First-principles data

r2SCAN+rVV10 shifted to the HSE06 gap run on C4H6ClLiO6 in P-1, #2 finished: n (λ = 589 nm, E at 54° to b) = 1.53, n (λ = 589 nm, E at 40° to b) = 1.56, RI at 589 nm (17° from the c axis) = 1.62
HSE06 run on Y2MgHfO6 in R3, #146 finished: computed E_gap = 6.37 eV
r²SCAN run on La2NiAgZn in P21/m, #11 finished: R at λ = 450 nm = 52 %, R at λ = 550 nm = 58 %, R at λ = 633 nm = 59 %, R at λ = 650 nm = 60 %
r²SCAN run on La2Zn3AlGe4 in P-4m2, #115 finished: La 5d projected DOS at the Fermi level (states/eV per La atom) = 0.44, La 4f projected DOS at the Fermi level (states/eV per La atom) = 0.16, Zn 3d projected DOS at the Fermi level (states/eV per Zn atom) = 0.009, Al 3p projected DOS at the Fermi level (states/eV per Al atom) = 0.23, Ge 4s projected DOS at the Fermi level (states/eV per Ge atom) = 0.042, Ge 4p projected DOS at the Fermi level (states/eV per Ge atom) = 0.21
r²SCAN run on CaAg3 in R-3m, #166 finished: cell volume per atom = 21.3 Å^3/atom
r²SCAN run on Sc4RhZn2Al in R-3m, #166 finished: elastic stiffness constant C11 = 160 GPa, elastic stiffness constant C12 = 74.0 GPa, elastic stiffness constant C13 = 45.7 GPa, elastic stiffness constant C33 = 201 GPa, elastic stiffness constant C44 = 43.8 GPa, elastic stiffness constant C14 = -18.1 GPa
r²SCAN run on LaP5 in P21/m finished: conduction-band density-of-states effective mass = 1.6 m_e, effective density of states at the conduction band edge at room temperature = 4.9e+19 cm⁻³, gap to the next-higher conduction band = 0.38 eV, hole effective mass = 0.75 m_e, hole density-of-states effective mass = 0.98 m_e, effective valence band density of states (300 K) = 2.4e+19 cm⁻³
r²SCAN run on Fe4Rh2GaSi in P-4m2, #115 finished: lightness in the CIE L*a*b* color space = 80, CIELAB a* = 1, colour coordinate b* = 10, chroma (C*_ab) = 10
r²SCAN run on CaIr3Si7 in R-3c, #167 finished: ħω_p = 2.50 eV, RMS Fermi velocity = 3.82 ×10⁵ m/s, figure of merit ρ_0λ = 31.9 ×10⁻¹⁶ Ω m², minimum plasma energy ħω_p = 1.98 eV, largest intraband plasma frequency = 2.73 eV, ρλ product along the best axis = 26.8 ×10⁻¹⁶ Ω m²
r2SCAN+rVV10 run on BiNbF10 in P-1 finished: Nb quadrupolar coupling magnitude = 105 MHz, position of the highest-frequency peak in the niobium NQR spectrum = 17.3 MHz
r²SCAN run on HfTiZn2 in P4/mmm finished: R at λ = 450 nm = 49 %, R at λ = 550 nm = 49 %, R at λ = 633 nm = 53 %, R at λ = 650 nm = 53 %
r2SCAN+U run on FeV(PO4)2F2 in P-1, #2 finished: Fe 3d orbital occupancy per atom = 5.6, Fe 3d-band center vs. VBM (occupied states) = -5.87 eV, V 3d orbital occupancy per atom = 2.8, V 3d-band center vs. VBM (occupied states) = -4.58 eV, P 3p orbital occupancy per atom = 1.0, P 3p-band center vs. VBM (occupied states) = -5.14 eV
r²SCAN run on ordered W0.5Mo0.5 in P4/nmm, #129 finished: lightness in the CIE L*a*b* color space = 80, CIELAB a* = 1, colour coordinate b* = 1, chroma (C*_ab) = 2
r²SCAN run on Hf3GeAs2 in Immm, #71 finished: average Bader charge of Hf = 1.71 e, average Bader charge of Ge = -1.74 e, average Bader charge of As = -1.69 e
r2SCAN+rVV10 shifted to the HSE06 gap run on C15H22O2 in P21 finished: n (λ = 589 nm, E at 49° to a) = 1.58, RI at 589 nm (along b) = 1.69, RI at 589 nm (30° from the c axis) = 1.70
r²SCAN run on CmPdCuSi2 in I-4m2, #119 finished: total magnetization = 0.00 μB per formula unit
r2SCAN+U run on InUCl4 in C2/c, #15 finished: magnetic moment per atom = 0.50 μ_B/atom
r²SCAN run on Zr2Ru5SiB2 in P4/mbm, #127 finished: elastic shear modulus = 136 GPa, modulus of elasticity in tension = 347 GPa, Poisson's ratio ν = 0.28, crystal density = 9.38 g/cm^3, modulus of hydrostatic compression = 261 GPa, universal anisotropy index A^U = 0.16
HSE06 run on SrPo(BO3)2 in R-3, #148 finished: computed E_g (direct) = 4.90 eV, computed SOC-corrected band gap = 3.85 eV, computed smallest direct gap including spin–orbit coupling (SOC) = 3.87 eV
r²SCAN run on Sc3NiPd2 in P4/mmm, #123 finished: interband ε_2 at 0.5 eV = 21, interband ε_2 at 0.75 eV = 17, interband ε_2 at 1 eV = 17, interband ε_2 at 1.25 eV = 8.7, interband ε_2 at 1.5 eV = 5.6, interband ε_2 at 2 eV = 6.7
r2SCAN+U run on NaSc2UO6 in R3, #146 finished: CBM effective mass = 6.40 m_e
r2SCAN+U run on Sr(VO)2(PO4)2·4H2O in Cc, #9 finished: elastic stiffness constant C44 = 22.6 GPa, elastic stiffness constant C55 = 23.2 GPa, elastic stiffness constant C66 = 82.3 GPa, elastic stiffness constant C15 = 0.8 GPa, elastic stiffness constant C25 = -0.3 GPa, elastic stiffness constant C35 = -1.4 GPa
r²SCAN run on LiCaBiF6 in P-31c, #163 finished: hull distance = 79 meV per atom, cohesive energy = 4.45 eV atom⁻¹, crystal density = 4.77 g/cm^3, ΔE_f with SOC = -3.134 eV atom⁻¹
r²SCAN run on Tl2RuBr2F4 in P-1 finished: energy separation to the next valence band of the same spin = 0.13 eV